{"compound": "IrLi₂Ni₃O₈", "space_group": "C2/m, monoclinic", "method": "r2SCAN+U", "largest atomic moment [μB]": 1.40, "magnetisation [T]": 0.08, "size of the spin polarisation at Fermi level [%]": 100, "lead of parallel spins over the best other order [meV per magnetic atom]": -44}
{"compound": "As₂MgMn₂", "space_group": "P3̄m1, trigonal", "method": "DFT (r2SCAN)", "largest atomic moment [μB]": 4.00, "magnetisation [T]": 0.00, "lead of parallel spins over the best other order [meV per magnetic atom]": -346}
{"compound": "Be₂Co₃Lu", "space_group": "P6/mmm, hexagonal", "method": "DFT-PBE", "largest atomic moment [μB]": 0.86, "magnetisation [T]": 0.36, "size of the spin polarisation at Fermi level [%]": 69, "lead of parallel spins over the best other order [meV per magnetic atom]": 9}
{"compound": "Rb2CoCl4", "space_group": "Pnma", "method": "r2SCAN+U+rVV10", "largest atomic moment [μB]": 2.56, "magnetisation [T]": 0.00, "lead of parallel spins over the best other order [meV per magnetic atom]": -1}
{"compound": "FeRhAs", "space_group": "Pnma", "method": "DFT (r2SCAN)", "largest atomic moment [μB]": 2.82, "size of the spin polarisation at Fermi level [%]": 0.0}
{"compound": "zincblende MnTe", "method": "r2SCAN+rVV10", "largest atomic moment [μB]": 4.34, "magnetisation [T]": 0.00, "lead of parallel spins over the best other order [meV per magnetic atom]": -110, "measured": "MnTe (NiAs type, P63/mmc): ordered moment = 5 μB (for Mn)"}
{"compound": "BaCuO₅Sr₃", "space_group": "Cmcm, orthorhombic", "method": "DFT (r2SCAN)", "largest atomic moment [μB]": 0.50, "magnetisation [T]": 0.00, "lead of parallel spins over the best other order [meV per magnetic atom]": -85}
{"compound": "F₂HfNiO₂", "space_group": "I4₁md, tetragonal", "method": "r2SCAN+U", "largest atomic moment [μB]": 1.73, "magnetisation [T]": 0.00, "lead of parallel spins over the best other order [meV per magnetic atom]": -3.3}
{"compound": "CoNa₂Te₂", "space_group": "Ibam, orthorhombic", "method": "r2SCAN+rVV10", "largest atomic moment [μB]": 2.17, "magnetisation [T]": 0.00, "lead of parallel spins over the best other order [meV per magnetic atom]": -428}
{"compound": "AlCoCsO₄", "space_group": "Pna2₁, orthorhombic", "method": "DFT (r2SCAN)", "largest atomic moment [μB]": 2.99, "magnetisation [T]": 0.00, "lead of parallel spins over the best other order [meV per magnetic atom]": -41}
{"compound": "HfMnSb₂Ti₄", "space_group": "I4/mcm, tetragonal", "method": "DFT (r2SCAN)", "remark": "the magnetic order is undecided", "largest atomic moment [μB]": 2.67, "magnetisation [T]": 0.04, "size of the spin polarisation at Fermi level [%]": 7, "lead of parallel spins over the best other order [meV per magnetic atom]": 3}
{"compound": "BCr₂PS₆", "space_group": "R3, rhombohedral", "method": "DFT-PBE", "largest atomic moment [μB]": 2.50, "magnetisation [T]": 0.00, "lead of parallel spins over the best other order [meV per magnetic atom]": -130}
{"compound": "BBeGdOs₃", "space_group": "P6₃/mmc, hexagonal", "method": "DFT (r2SCAN)", "largest atomic moment [μB]": 7.12, "magnetisation [T]": 0.92, "size of the spin polarisation at Fermi level [%]": 1, "lead of parallel spins over the best other order [meV per magnetic atom]": 31}
{"compound": "CaIrSiO5", "space_group": "C2/c", "method": "DFT (r2SCAN)", "largest atomic moment [μB]": 0.20, "magnetisation [T]": 0.00, "lead of parallel spins over the best other order [meV per magnetic atom]": -10.5}
{"compound": "Na2FeO3", "space_group": "Cmcm", "method": "DFT (r2SCAN)", "largest atomic moment [μB]": 2.70, "magnetisation [T]": 0.00, "lead of parallel spins over the best other order [meV per magnetic atom]": -48}
{"compound": "Ga₃Sc₅Ti", "space_group": "P6₃22, hexagonal", "method": "DFT-PBE", "largest atomic moment [μB]": 1.14, "magnetisation [T]": 0.14, "size of the spin polarisation at Fermi level [%]": 4, "lead of parallel spins over the best other order [meV per magnetic atom]": 8}
{"compound": "Al₄FeMn", "space_group": "F222, orthorhombic", "method": "DFT (r2SCAN)", "largest atomic moment [μB]": 2.77, "magnetisation [T]": 0.14, "size of the spin polarisation at Fermi level [%]": 88, "lead of parallel spins over the best other order [meV per magnetic atom]": -161.3}
{"compound": "Cr₂CuO₆V", "space_group": "R3, rhombohedral", "method": "DFT (r2SCAN)", "largest atomic moment [μB]": 2.42, "magnetisation [T]": 0.72, "lead of parallel spins over the best other order [meV per magnetic atom]": 15.5}
{"compound": "RuSiU", "space_group": "Pnma, orthorhombic", "method": "DFT (r2SCAN)", "largest atomic moment [μB]": 1.89, "magnetisation [T]": 0.00, "size of the spin polarisation at Fermi level [%]": 0.0, "lead of parallel spins over the best other order [meV per magnetic atom]": -15}
{"compound": "AuGeMn₂", "space_group": "P4/mmm, tetragonal", "method": "DFT (r2SCAN)", "largest atomic moment [μB]": 4.07, "magnetisation [T]": 0.00, "size of the spin polarisation at Fermi level [%]": 0.0, "lead of parallel spins over the best other order [meV per magnetic atom]": -23.3}
{"compound": "Cs7Fe3O8", "space_group": "P1", "method": "r2SCAN+rVV10", "largest atomic moment [μB]": 3.55, "magnetisation [T]": 0.14, "lead of parallel spins over the best other order [meV per magnetic atom]": -177}
{"compound": "GaNbNi", "space_group": "Cmcm, orthorhombic", "method": "DFT (r2SCAN)", "largest atomic moment [μB]": 0.43, "magnetisation [T]": 0.24, "size of the spin polarisation at Fermi level [%]": 27, "lead of parallel spins over the best other order [meV per magnetic atom]": 6.6}
{"compound": "Cs2Ba2Cr3F12", "space_group": "C2/m", "method": "DFT-PBE", "largest atomic moment [μB]": 3.00, "magnetisation [T]": 0.41, "lead of parallel spins over the best other order [meV per magnetic atom]": 8}
{"compound": "Cu₂MnO₄", "space_group": "Imma, orthorhombic", "method": "DFT (r2SCAN)", "largest atomic moment [μB]": 2.60, "magnetisation [T]": 0.17, "size of the spin polarisation at Fermi level [%]": 100}